Computed values

We ran vdW-DF on Ti substituting for Cr in YCr2O6 (P-31m) (1 in 6) and found that its average DOS within approximately ±0.4 eV of the Fermi level is 0.402 states/eV per atom, its spin polarisation in the vicinity of the Fermi level is 99.95 %, its M_tot per cell is 7 μB and its maximum atom-resolved spin moment is 1.497 μB.

When a neutral H interstitial defect (H_{i}) in trigonal Ag3Au2Y3 (P31m) (periodic cell with 24 atoms) is calculated with r2SCAN, the average DOS within approximately ±0.4 eV of the Fermi level is 0.568 states/eV per atom.

When a neutral Mo vacancy in Mo3Se3I (R-3) (28-atom cell) is calculated with PBEsol, the average DOS within approximately ±0.4 eV of the Fermi level is 0.471 states/eV per atom.

When EuCu2Al (C2/m) is calculated with PBEsol, the average DOS within approximately ±0.4 eV of the Fermi level is 1.838 states/eV per atom, the spin polarisation in the vicinity of the Fermi level is 74.61 % and the maximum atom-resolved spin moment is 6.703 μB.

When Ca substituting for Mg in Mg3Ir2CuIn3 (P-62m) (1 in 9) is calculated with AM05, the average DOS within approximately ±0.4 eV of the Fermi level is 0.421 states/eV per atom.

When neutral N on the Cr site (N_{Cr}) (8-fold site) in tetragonal Cr8N (P4_2/mnm) (periodic cell with 36 atoms) is calculated with r²SCAN+rVV10 (remark: doubtful: the cells may be in different spin or electronic states, so their differences needn't come from the stated change), the average DOS within approximately ±0.4 eV of the Fermi level is 0.411 states/eV per atom.

When a Pb atom occupying a Bi lattice site (Pb_{Bi}) (9-fold site) in tetragonal Bi4Ba10O3 (I4/mmm) (site fraction 1/8) is calculated with HSE06, the average DOS within approximately ±0.4 eV of the Fermi level is 0.398 states/eV per atom.

When a neutral vacant Ta site (Va_{Ta}) (site 2 of 3) in orthorhombic PdNb6Ta5 (Immm) (periodic cell with 24 atoms) is calculated with HSEsol, the average DOS within approximately ±0.4 eV of the Fermi level is 0.829 states/eV per atom.

We ran r²SCAN+D3(BJ)+SOC on tetragonal Pt2WMg (P4/mmm) and found that its average DOS within approximately ±0.4 eV of the Fermi level is 0.456 states/eV per atom.

When an Al atom occupying a Zn lattice site (Al_{Zn}) (next to 5 Pd, 1 Ti and 8 Zn) in tetragonal Zn3Pd2Ti (P4mm) (site fraction 1/12) is calculated with r2SCAN, the average DOS within approximately ±0.4 eV of the Fermi level is 0.468 states/eV per atom, the spin polarisation in the vicinity of the Fermi level is 4.47 % and the maximum atom-resolved spin moment is 0.428 μB.

When Zr5BN4 (I4/m) is calculated with HSE06, the average DOS within approximately ±0.4 eV of the Fermi level is 0.227 states/eV per atom.

When monoclinic Cu2Sr3Ba (C2/m) is calculated with r2SCAN, the average DOS within approximately ±0.4 eV of the Fermi level is 0.869 states/eV per atom.